Computed values

ErPdGa [Pnma] by DFT (r2SCAN) => electrons per atom (filled shells, Ga 4p) 2.3, band centre from the Fermi level (filled shells, Ga 4p) -2.56 eV
La<sub>3</sub>Au<sub>2</sub> [P4/mbm] by DFT (r2SCAN) => electrons per atom (filled shells, La 5d) 2.2, band centre from the Fermi level (filled shells, La 5d) -1.65 eV, electrons per atom (filled shells, La 4f) 0.1, band centre from the Fermi level (filled shells, La 4f) -1.75 eV, electrons per atom (filled shells, Au 5d) 9.5, band centre from the Fermi level (filled shells, Au 5d) -4.97 eV
Mg<sub>14</sub>NbZn [Amm2] by DFT (r2SCAN) => electrons per atom (filled shells, Nb 4d) 5.2, band centre from the Fermi level (filled shells, Nb 4d) -1.33 eV, electrons per atom (filled shells, Zn 3d) 10, band centre from the Fermi level (filled shells, Zn 3d) -7.26 eV
Sc2W2C3 [C2/m] by DFT (r2SCAN) => electrons per atom (filled shells, Sc 3d) 1.8, band centre from the Fermi level (filled shells, Sc 3d) -2.83 eV, electrons per atom (filled shells, W 5d) 4.7, band centre from the Fermi level (filled shells, W 5d) -3.62 eV, electrons per atom (filled shells, C 2p) 3.3, band centre from the Fermi level (filled shells, C 2p) -4.03 eV
SrAuIn6 [P4/mmm] by DFT (r2SCAN) => electrons per atom (filled shells, Au 5d) 9.6, band centre from the Fermi level (filled shells, Au 5d) -5.28 eV, electrons per atom (filled shells, In 5s) 1.1, band centre from the Fermi level (filled shells, In 5s) -5.86 eV, electrons per atom (filled shells, In 5p) 2.2, band centre from the Fermi level (filled shells, In 5p) -3.26 eV
Co3O2F4 [P21/c] by r2SCAN+U => electrons per atom (filled shells, Co 3d) 6.9, band centre from the valence band top (filled shells, Co 3d) -3.78 eV, electrons per atom (filled shells, O 2p) 5.0, band centre from the valence band top (filled shells, O 2p) -2.87 eV, electrons per atom (filled shells, F 2p) 5.7, band centre from the valence band top (filled shells, F 2p) -4.37 eV
HgCdZnF<sub>6</sub> [P-31c] by DFT (r2SCAN) => electrons per atom (filled shells, F 2p) 5.8, band centre from the valence band top (filled shells, F 2p) -2.34 eV
Na6FeF8 [Immm] by r2SCAN+U => electrons per atom (filled shells, Fe 3d) 6.2, band centre from the valence band top (filled shells, Fe 3d) -3.39 eV, electrons per atom (filled shells, F 2p) 5.8, band centre from the valence band top (filled shells, F 2p) -4.81 eV